DFT (PBEsol) gives Si substituting for N (site 2 of 2) in Sc2AlN3 (Immm) (under -1.5% of biaxial strain in the (001) plane ({110} on the underlying cubic axes), 16.7% Si) a cell length a of 3.015 Å, a lattice parameter b of 4.353 Å, a length of lattice vector c of 10.34 Å, an average of the 6 shortest interatomic distances from the doping site of 2.493 Å and a lattice volume change on a per-atom basis of 12.13 %.
DFT (PBEsol) gives ZnCd2F2Br4 (I4/mmm) (remark: doubtful: the cell and its end members may not have kept one structure) an alloy formation enthalpy from the I4/mmm parent compounds Cd₃F₂Br₄ and Zn₃F₂Br₄ of 17.20 meV per atom.
MACE-MPA-0 (machine-learned potential) predicts that a neutral Zn-on-Sn antisite in Cu2ZnSnS4 (I-4) (32-atom cell, from the pure elements) has an energy of formation of -0.1 eV.
vdW-DF-cx gives a sheet of WMoTe4 (Pm) (1 layer) a work function Φ of 4.5 eV.